{"formula": "O3SrTi", "sg": "Amm2", "xc": "PBEsol+U", "energy relative to the P4mm phase [meV/atom]": 0.000}
{"formula": "orthorhombic perovskite GeMgO3", "xc": "rev-vdW-DF2", "energy relative to the P4mm phase [meV/atom]": -209.7}
{"formula": "cubic SnTiO3", "sg": "Pm-3m", "case": "started as Pm-3m", "xc": "DFT-PBEsol", "energy relative to the P4mm phase [meV/atom]": 75.43}
{"formula": "AgIn", "sg": "P4mm", "case": "relaxed from Cmm2", "xc": "SCAN", "remark": "doubtful: it includes the strain energy of another functional's geometry", "energy relative to the P4mm phase [meV/atom]": -2.53}